First-principles data

We ran PBEsol on HSE06 geometries on a pair made of a vacancy on the gallium sublattice and a vacancy on the arsenic sublattice in gallium monoarsenide (charge -1, spin 1/2, about Cs symmetry, nucleus: As with 4 Ga at 2.44 to 2.49 Å, 2.47 Å from the atom with the most spin, mean of 2 alike) (remark: this charge is never the stable one; the sign means little, as η is near 1) and found that its arsenic-75 quadrupolar coupling constant CQ is 34.3 MHz.